DFT results

Ru(0001) B step with a triangular microfacet, Ti at every third edge position and a single Ru adatom at it; r2SCAN+rVV10 (remark: this method missed its lab check on barriers; the adatom is metastable, as it's lower once it enters or rearranges the surface; functionals disagree on its spin; the slab's magnetism may be an artefact; the added element's arrangement is assumed); energy barrier for an adatom at the upper step edge to descend by exchange with a step-edge atom: 0.243 eV
pair of neutral Al and Sb atoms in vacuum, lowest electronic state found, classical scattering by the repulsive part of the potential, by centre-of-mass energy; scalar-relativistic LDA (remark: not checked against measurements); cross section for momentum transfer at an energy of 100 eV: 3.82 Å²; cross section for momentum transfer at an energy of 300 eV: 2.31 Å²; cross section for momentum transfer at an energy of 1000 eV: 1.19 Å²
reaction Rh(Me-amd)(CO)2* → Rh(CH3NC(CH3)NCH2)(CO)2* + H* on Al/Rh-terminated RhAl(110), Me-amd: N,N'-dimethylacetamidinate; rev-vdW-DF2 (remark: this method missed its lab check); energy barrier for the surface reaction from the adsorbed initial state: 0.88 eV; transition-state energy relative to the gas-phase reactant: -2.15 eV
interstitial O in a stack of monoclinic HfO2(010) between TiN(001) electrodes with 7.5 extra O per nm², in the electrode's outer plane at interface 1, 9.4×10¹³ per cm²; HSE06 hybrid DFT (remark: one site in one model; the defect moves or rebonds away from this site); Bader charge of the O atom: -1.32 e
the gas-phase ion-pair formation e⁻ + EtNH2 → NH2CH2CH2⁺ (rearranged) + H⁻ + e⁻, parent molecule: ethylamine; B2GP-PLYP-D3(BJ)//ωB97X-D3(BJ) (remark: not checked against measurements); minimum energy thermochemically required for the reaction at 0 K: 8.92 eV
ZrO2 with the monoclinic P21/c structure, Er acceptors on 6.25% of the cation sublattice, O-site vacancies (1.56%) providing charge compensation, clamped to the polar phase's (001) plane at 0% biaxial strain, in its own lowest orientation, one quasi-random Zr30Er2O63 cell; r2SCAN+rVV10; volume per cation: 35.16 Å^3; average in-plane normal stress, (σ_1 + σ_2)/2, tension positive: -1.2 GPa
GaAs (F-43m, no. 216), sulfur on an arsenic site at an antiphase domain boundary lying on (110), after sliding sideways from the ideal structure, charge +1; r2SCAN (VASP); Bader charge of S at the site nearest the fault plane: -0.8 e; d_min(S–As) at the site closest to the fault plane: 2.378 angstrom; S off-site displacement (site nearest the fault plane): 0.06 angstrom; sulfur Bader net charge away from the fault (bulk-like site): -0.9 e; distance from S to its nearest Ga neighbor in the bulk-like region far from the fault: 2.491 angstrom; off-center displacement of S far from the fault: 0.00 angstrom
GaP (F-43m, no. 216), (110) surface plane, 19.3 Å slab, relaxed in the 1×1 cell, cut between atomic planes 1.93 Å apart, with Ga and P outermost on both sides, for the P atom 2.14 Å below the outermost atom; r2SCAN meta-GGA; outward displacement from the ideal bulk position: -0.01 angstrom; in-plane displacement from the bulk position: 0.03 angstrom; Bader charge: -0.90 e; nearest P–Ga separation: 2.322 angstrom
2×1-reconstructed Si(001) with a single atomic layer of Ge at the surface, otherwise H-saturated, reaction SiH2* → Si* + H2(g) (elimination from an adsorbed fragment; the group's H leaves with one of its own H atoms) bridging neighbouring atoms of two dimers in one row (Ge and Ge), 2.36 nm² cell; transition-state theory on ωB97M-V//r2SCAN+rVV10 (remark: not checked against measurements); lg(k/s⁻¹) at 400 °C: -1.7; lg(k/s⁻¹) at 600 °C: 1.8; lg(k/s⁻¹) at 800 °C: 4.0; lg(k/s⁻¹) at 1000 °C: 5.6
gas-phase dissociative electron attachment e⁻ + SiMe2(NEt2) → SiMe(NEt2) + CH3⁻; ωB97M-V//ωB97X-D3(BJ) (remark: not checked against measurements); minimum energy thermochemically required for the reaction at 0 K: 1.90 eV
B2 ScCu (Pm-3m), r2SCAN structure; LAK; Sharvin conductance per unit area through the (001) plane: 0.760 ×10¹⁵ S/m²; Sharvin conductance per unit area through the (110) plane: 0.854 ×10¹⁵ S/m²; Sharvin conductance per unit area through the (111) plane: 0.893 ×10¹⁵ S/m²
Al(C2H5)2* + TaF5* → Al(C2H5)2F* + TaF4* step on the (110) surface of Al3Ta with Al termination; RPBE//rev-vdW-DF2; activation barrier with respect to the separately adsorbed reactants: 0.16 eV
a-SiN:H ([H] = 20 at.%, cell composition Si44N62H26), one Ar atom, at one cell's lowest site, centred 2.16 Å from the nearest atom of the undisturbed glass, closest contact Ar to H 2.31 Å; PBE0-D3(BJ) on r2SCAN+rVV10 geometries (remark: not checked against measurements; the glass is a bond-switching model); incorporation energy relative to the isolated gas species (negative if bound): 0.39 eV
Rh7Lu4Ge6 (Im-3m, no. 229), r2SCAN structure; r2SCAN meta-GGA; Sharvin conductance per unit area through the (001) plane: 0.324 ×10¹⁵ S/m²; Sharvin conductance per unit area through the (110) plane: 0.342 ×10¹⁵ S/m²; Sharvin conductance per unit area through the (111) plane: 0.345 ×10¹⁵ S/m²
gas-phase dissociative ionization e⁻ + Mo(PhEt)(CO) → Mo(CO)⁺ + PhEt + 2 e⁻, PhEt: ethylbenzene; PBE0-D3(BJ)//ωB97X-D3(BJ) (remark: not checked against measurements); minimum energy thermochemically required for the reaction at 0 K: 9.11 eV
monoclinic ZrO2 (P21/c), interstitial Al, in the lowest form on its migration path; r2SCAN meta-GGA (remark: not checked against measurements); lowest eigenvalue of the elastic dipole tensor in charge state +3, with the Fermi level at the VBM (positive for lattice expansion): -3.3 eV; second-largest principal value of the elastic dipole tensor P_ij at q = +3 with the Fermi level at the valence band edge (positive sign for expansion): 8.7 eV; largest eigenvalue of the defect force-dipole tensor at charge +3, with the Fermi level at the valence band edge (positive when the defect expands the lattice): 18.6 eV
the (30-32) twin boundary in WC-type WC; r2SCAN + Landauer transport (remark: this method missed its lab check on pure metals' clean boundaries); RA: 9.24 fΩ m²; R̄: 71.7 %; ballistic Landauer conductance per unit area: 0.07757 ×10¹⁵ S/m²
zinc blende CdTe, Fe_Cd center; r2SCAN+rVV10; nearest-neighbour Fe–Te distance, charge state +1: 2.62 angstrom; distance of the Fe atom from the lattice site, charge +1: 0.04 angstrom; nearest-neighbour Fe–Te distance, charge state 0: 2.67 angstrom; distance of the Fe atom from the lattice site, charge 0: 0.05 angstrom
pair of neutral Rh and La atoms in vacuum, lowest electronic state found, relative to the separate atoms; scalar-relativistic MP2 (remark: not checked against measurements; less sure, as one determinant describes the pair poorly); V(r = 0.8 Å): 673.3 eV; V(r = 1.5 Å): 14.95 eV
WN (Pm-3m, no. 221), bound H–vacancy pair, with the vacancy on the N site,, H next to 4 W; r2SCAN meta-GGA; Bader charge on H: -0.51 e; QTAIM atomic basin volume of H: 6.3 Å^3
monoclinic (P21/c) HfO2 with Ni on 9.38% of the cation sites and compensating vacancies on 4.69% of the O sites, stress-free, one quasi-random Hf29Ni3O61 cell; HSE06 hybrid DFT (remark: not checked against measurements; an electronic state is unsure); minimum pseudocubic lattice parameter: 5.136 angstrom; b_pc (a_pc ≤ b_pc ≤ c_pc): 5.142 angstrom; maximum pseudocubic lattice parameter: 5.296 angstrom
amorphous In-Ga oxide (In:Ga = 2:1), O atom (bonded to 3 In; 2.85 Å from the defect) at an O vacancy (charge 0; the missing O was bonded to 1 In and 2 Ga; nearest metals Ga at 2.0 Å, In at 2.1 Å, Ga at 2.3 Å, In at 2.4 Å and In at 3.2 Å); LAK on r2SCAN geometries (remark: such values missed their lab check; a learned potential made the glass); ¹⁷O quadrupolar coupling constant C_Q: -2.01 MHz
hexagonal GaN, V_Ga-B_Ga, net spin 2 μB at charge -1 and 1 μB at charge -2; HSE06 hybrid DFT (remark: such values missed their lab check); relaxation energy in charge state -1, from the equilibrium geometry of charge state -2: 0.54 eV; dimensionless Huang–Rhys coupling constant S for the defect relaxing in charge state -1 from its charge -2 geometry: 13; effective mode energy in charge state -1, one-dimensional -1/-2 configuration coordinate: 36 meV; relaxation energy in charge state -2, from the equilibrium geometry of charge state -1: 0.61 eV; dimensionless Huang–Rhys coupling constant S for the defect relaxing in charge state -2 from its charge -1 geometry: 14; effective mode energy in charge state -2, one-dimensional -1/-2 configuration coordinate: 39 meV
hexagonal wurtzite AlN with a cation-site Si fraction of 8.33% and an anion-site C fraction of 8.33%, stress-free, one quasi-random Al44Si4C4N44 cell; HSE06 hybrid DFT; longitudinal bulk acoustic wave velocity along the c axis, open circuit: 11.16 km/s
gas-phase dissociative electron attachment e⁻ + TaCl4(dmp) → TaCl4 + dmp⁻, dmp: 3-dimethylaminopropyl; ωB97M-V//ωB97X-D3(BJ) (remark: not checked against measurements); minimum energy thermochemically required for the reaction at 0 K: 3.17 eV
polar o-ZrO2 co-doped with cation-site La (3.12%) and anion-site F (1.56%), stress-free, one quasi-random Zr31LaO63F cell, uniform polarization reversal through the tetragonal structure; DFT (PBEsol) (remark: not checked against measurements); barrier height for polarization switching: 37.9 meV per formula unit; energy offset of the reversed-polarization state from the starting state, without dopant migration: 1.4 meV per formula unit; ½ΔP on switching, c-axis component: 51.7 μC cm⁻²
reaction Rh(Me-amd)(CO)* → Rh(Me-amd)* + CO* on Rh(111), Me-amd: N,N'-dimethylacetamidinate; harmonic transition-state theory on rev-vdW-DF2 (remark: this method missed its lab check on barriers; an earlier saddle may be higher); log10 k_fwd (s⁻¹) at 200 °C: 6.8; log10 k_fwd (s⁻¹) at 300 °C: 7.9; log10 k_fwd (s⁻¹) at 400 °C: 8.8; log10 of the reverse rate constant in s⁻¹ at 300 °C, per site at unit coverages: 13.1
isolated TiO2(112) slab of 6 cation layers cleaved from bulk anatase (I41/amd), with 2 H2O taken up on each face per 29 Å² cell; LDA on r2SCAN+rVV10 geometries (remark: not checked against measurements; sensitive to the arrangement of H); absolute vacuum-level difference between the two surfaces: 0.01 eV
amorphous Al2O3 with 7.2 OH/nm², inhibitor layer of 1-octanethiol (bound by OctSH + OH* → C8H17S* + H2O), 1.11 nm² cell; r2SCAN+rVV10 (remark: this method missed its lab check on layers' densities and losses; one patch of a glass that a learned potential made; the full layer is unfavourable at 200 °C and 100 Pa; the slab has a lower form); coverage-dependent reaction energy per added molecule (3.6 to 4.5 molecules per nm²): 0.32 eV; coverage-dependent reaction energy per added molecule (4.5 to 5.4 molecules per nm²): 0.41 eV
bromine-terminated Ge(111) surface, reaction H(g) + Br* → HBr(g) (abstraction by a radical) at a surface Ge atom, 1.25 nm² cell; HSE06-D3(BJ)//r2SCAN+rVV10 (remark: r2SCAN+rVV10 missed its lab check on barriers; no saddle was found); ΔE‡_overall, largest rise from any state to a subsequent one, desorption step included: 0.42 eV
Si-rich a-SiN:H with 13 at.% H (Si52N56H16 model), reaction Si-N + H2O → Si-OH + H-N of one molecule with one Si-N bond, at one 1.71 Å bond picked as typical, with the attacked Si bonded to 4 N, and the leaving N to 3 Si at angles of 105° and 117° to the bond, at the transition state; r2SCAN+rVV10 (remark: the glass is a bond-switching model; the attacked bond doesn't fully break); partial charge of the attacked silicon from Bader analysis: 3.11 e; net Bader charge on the departing N: -2.18 e; net atomic charge of the molecule's O from Bader analysis: -1.36 e; q_Bader(transferred H): 0.56 e
Al(CH3)2* + TiI4* → Al(CH3)2I* + TiI3* step on the (110) surface of Al3Ti with Al termination; harmonic transition-state theory on r2SCAN+rVV10//rev-vdW-DF2 (remark: the same calculation in rev-vdW-DF2 missed its lab check on barriers; may include the slab's own magnetism; the saddle is only one stage's, and another may be higher; DFT didn't follow the whole path; further bonds break past the saddle); log10 of the forward reaction rate per site in s⁻¹ at unit coverages and 200 °C: 9.9; log10 of the forward reaction rate per site in s⁻¹ at unit coverages and 300 °C: 10.2; log10 of the forward reaction rate per site in s⁻¹ at unit coverages and 400 °C: 10.5